Computed values

According to DFT (r2SCAN), N_O + H near the interface of amorphous Al₂O₃ on amorphous InGa₃Zn₂O₈ (depth in a-InGa₃Zn₂O₈ = 2.5 Å, relative to interface 1) (remark: one site in one model; shallow levels aren't counted; the passivant doesn't stay bonded at the defect; includes a wider rearrangement of the stack; a more oxidized form may be more stable) has a preferred charge state for a Fermi level at the valence band top of amorphous InGa₃Zn₂O₈ of 6 e and a thermodynamically stable charge state for EF at the a-InGa₃Zn₂O₈ CBM of 0.00 e.